Simulation summary

Calculations on cobalt on the germanium site (Co_Ge) (site 1 of 2) in Ge1 S2 in Fdd2 (1/12 substitution) with r²SCAN+rVV10 yield a net spin magnetisation per cell of 3 Bohr magnetons and a maximum spin magnetic moment on a single atom of 1.997 Bohr magnetons. Calculations on a neutral oxygen-site vacancy (V_O) (site 3 of 3) in Ruddlesden-Popper Sr3Mn2O7 (periodic cell with 48 atoms) with BEEF-vdW (remark: not the ground state) yield a net spin magnetisation per cell of 26 Bohr magnetons and a maximum spin magnetic moment on a single atom of 3.082 Bohr magnetons. Calculations on Mn substituting for Sn in Sr2SnO4 in Cmce (1 in 4) with PBEsol yield a net spin magnetisation per cell of 3 Bohr magnetons and a maximum spin magnetic moment on a single atom of 2.511 Bohr magnetons. With r²SCAN+D3(BJ)-ATM, we obtain for Na substituting for Ba (8-fold site) in Ba3Sn2O7 in P2/m (1 in 6) a net spin magnetisation per cell of 1 Bohr magnetons and a maximum spin magnetic moment on a single atom of 0.272 Bohr magnetons. Calculations on Ag substituting for Pd in PdSe2O5 in C2/c (1 in 4) with TASK yield a net spin magnetisation per cell of 0.998 Bohr magnetons and a maximum spin magnetic moment on a single atom of 0.445 Bohr magnetons. Calculations on a neutral Zr vacancy in vacancy-ordered double perovskite Rb2ZrCl6 in Fm-3m (36-atom cell) with PBEsol+SOC yield a net spin magnetisation per cell of 3.99 Bohr magnetons, a maximum spin magnetic moment on a single atom of 0.460 Bohr magnetons and a maximum on-site orbital magnetic moment (absolute value) of 0.060 Bohr magnetons. With WC, we obtain for rhenium on the titanium site (Re_Ti) in S2 Ti1 in I41/amd (1/8 substitution) (remark: doubtful) a net spin magnetisation per cell of 0.953 Bohr magnetons and a maximum spin magnetic moment on a single atom of 0.534 Bohr magnetons. With PBEsol, we obtain for lanthanum on the calcium site (La_Ca) in Ca1 F6 Mn1 in P312 (1/6 substitution) a net spin magnetisation per cell of 19 Bohr magnetons and a maximum spin magnetic moment on a single atom of 2.625 Bohr magnetons. With r²SCAN+rVV10, we obtain for thallium on the cadmium site (Tl_Cd) in Be1 Cd4 Te5 in I-4 (1/12 substitution) a net spin magnetisation per cell of 0.918 Bohr magnetons and a maximum spin magnetic moment on a single atom of 0.151 Bohr magnetons. With r2SCAN, we obtain for palladium on the silicon site (Pd_Si) (site 1 of 4) in 8H-SiC in P63mc (Pd doping level: 12.5%) (remark: doubtful) a net spin magnetisation per cell of 0.420 Bohr magnetons and a maximum spin magnetic moment on a single atom of 0.123 Bohr magnetons. Calculations on Sb substituting for Se in Ag2InGaSe2Te2 in C2 (1 in 8) with mBEEF yield a net spin magnetisation per cell of 0.973 Bohr magnetons and a maximum spin magnetic moment on a single atom of 0.193 Bohr magnetons. Calculations on a neutral zinc-site vacancy (V_Zn) (site 1 of 3) in Cd1 S2 Zn1 in P3m1 (periodic cell with 36 atoms) with PBEsol (remark: doubtful: the moment doesn't fit the electron count, so bands are partly filled on this k-mesh) yield a net spin magnetisation per cell of 0.916 Bohr magnetons and a maximum spin magnetic moment on a single atom of 0.092 Bohr magnetons. Calculations on nitrogen on the oxygen site (N_O) (site 1 of 3) in Cs1 Nb1 O8 P2 in C2/m (1/24 substitution) with PBEsol yield a net spin magnetisation per cell of 1 Bohr magnetons and a maximum spin magnetic moment on a single atom of 0.403 Bohr magnetons. With PBEsol, we obtain for bismuth on the lead site (Bi_Pb) in Pb1 Se2 Sr1 in P4/mmm (1/8 substitution) (remark: doubtful) a net spin magnetisation per cell of 0.250 Bohr magnetons and a maximum spin magnetic moment on a single atom of 0.078 Bohr magnetons. With HISS, we obtain for a neutral Au vacancy (site 4 of 7) in MnAu14Ge in Amm2 (32-atom cell) (remark: doubtful) a net spin magnetisation per cell of 8.884 Bohr magnetons. With PBEsol, we obtain for arsenic on the selenium site (As_Se) in Ag1 K2 Se4 V1 in Fddd (1/16 substitution) (remark: doubtful: it relaxed to a cell whose proportions differ from the given one's by over 8%) a net spin magnetisation per cell of 1 Bohr magnetons and a maximum spin magnetic moment on a single atom of 0.242 Bohr magnetons. With vdW-DF, we obtain for sulfur on the chlorine site (S_Cl) in Cl1 Cs1 F2 in R-3m (1/8 substitution) a net spin magnetisation per cell of 1 Bohr magnetons and a maximum spin magnetic moment on a single atom of 0.790 Bohr magnetons. Calculations on a neutral molybdenum self-interstitial (Mo_i) in K2 Mo1 O2 S2 in C2/c (periodic cell with 28 atoms) with r2SCAN yield a net spin magnetisation per cell of 2 Bohr magnetons and a maximum spin magnetic moment on a single atom of 1.676 Bohr magnetons. Calculations on titanium on the germanium site (Ti_Ge) in α-GeTe (1/16 substitution) with TM yield a net spin magnetisation per cell of 2.002 Bohr magnetons and a maximum spin magnetic moment on a single atom of 1.381 Bohr magnetons. With SCAN, we obtain for bismuth on the sulfur site (Bi_S) in Cd3 S1 Te2 in P3m1 (1/4 substitution) (remark: doubtful) a net spin magnetisation per cell of 0.008 Bohr magnetons and a maximum spin magnetic moment on a single atom of 0.001 Bohr magnetons. With rMS-RPBEl, we obtain for vanadium on the sulfur site in Ba1 Mg1 O8 S2 in R-3 (V doping level: 25%) a net spin magnetisation per cell of 1 Bohr magnetons and a maximum spin magnetic moment on a single atom of 0.298 Bohr magnetons. Calculations on selenium on the nitrogen site (Se_N) (next to 3 Be and 1 P) in Be2 N3 P1 in Cmc21 (1/18 substitution) with mBEEF yield a net spin magnetisation per cell of 1 Bohr magnetons and a maximum spin magnetic moment on a single atom of 0.218 Bohr magnetons. Calculations on bromine on the selenium site (Br_Se) (8-fold site) in CmSe2 in P4/nmm (1/16 substitution) with r2SCAN (remark: doubtful) yield a net spin magnetisation per cell of 55.48 Bohr magnetons. With PBEsol, we obtain for a neutral O vacancy (site 1 of 7) in K2Cu3Ge5O14 in P-1 (48-atom cell) a net spin magnetisation per cell of 4 Bohr magnetons and a maximum spin magnetic moment on a single atom of 0.613 Bohr magnetons. With r²SCAN+D3(BJ), we obtain for antimony on the selenium site (Sb_Se) (site 3 of 7) in Ga7 In1 Se7 Te1 in P3m1 (1/21 substitution) (remark: doubtful: the moment doesn't fit the electron count, so bands are partly filled on this k-mesh) a net spin magnetisation per cell of 0.613 Bohr magnetons and a maximum spin magnetic moment on a single atom of 0.113 Bohr magnetons. With PBEsol+SOC, we obtain for ruthenium on the silver site (Ru_Ag) in chalcopyrite AgAlTe2 (Ru doping level: 10%) a net spin magnetisation per cell of 2.988 Bohr magnetons, a maximum spin magnetic moment on a single atom of 1.854 Bohr magnetons and a maximum on-site orbital magnetic moment (absolute value) of 0.200 Bohr magnetons. Calculations on ruthenium on the copper site (Ru_Cu) in chalcopyrite CuGaSe2 in I-42d (1/10 substitution) with PBEsol yield a net spin magnetisation per cell of 2.926 Bohr magnetons and a maximum spin magnetic moment on a single atom of 1.529 Bohr magnetons. Calculations on copper on the zinc site (Cu_Zn) in Al1 N1 O2 Zn2 in Cmc21 (1/12 substitution) with PBEsol yield a net spin magnetisation per cell of 1 Bohr magnetons and a maximum spin magnetic moment on a single atom of 0.497 Bohr magnetons. With r²SCAN+rVV10, we obtain for iodine on the sulfur site (I_S) (site 2 of 3) in Cu3 P1 S4 in Pmn21 (I doping level: 6.25%) a net spin magnetisation per cell of 1 Bohr magnetons and a maximum spin magnetic moment on a single atom of 0.203 Bohr magnetons. With HLE17, we obtain for indium on the tin site (In_Sn) in F6 Ni1 Sn1 in R-3 (1/4 substitution) a net spin magnetisation per cell of 9 Bohr magnetons and a maximum spin magnetic moment on a single atom of 1.870 Bohr magnetons. Calculations on hydrogen on the oxygen site (H_O) (site 1 of 3) in θ-Al2O3 in C2/m (H doping level: 4.17%) with r²SCAN+D3(BJ) yield a net spin magnetisation per cell of 1 Bohr magnetons and a maximum spin magnetic moment on a single atom of 0.082 Bohr magnetons. With LDA, we obtain for bismuth on the tin site (Bi_Sn) in Ag1 S4 Sc1 Sn1 in Imma (1/4 substitution) (remark: doubtful) a net spin magnetisation per cell of 0.000 Bohr magnetons and a maximum spin magnetic moment on a single atom of 0.000 Bohr magnetons.